Compound  System  Theory  Remark  Ga 2p BE shift vs. mean Ga BE of the defect-free film [eV]
Ga2O3 in the amorphous phase  Ga atom (neighbours O at 1.82, 1.97, 2.06 and 2.09 Å; H at 1.57 Å; nearest metal Ga at 3.12 Å; 1.57 Å from the defect) at an O vacancy holding one H (charge -1; as H on metal; the missing O was bonded to 3 Ga; nearest metals Ga at 1.4 Å, Ga at 1.7 Å, Ga at 2.1 Å, Ga at 3.1 Å and Ga at 3.5 Å)  LAK ΔSCF on r²SCAN geometries  not checked against measurements; a learned potential made the glass; metals trap two of the electrons; without the cell's charged background, about 0.2 eV higher per unit of positive charge  -0.64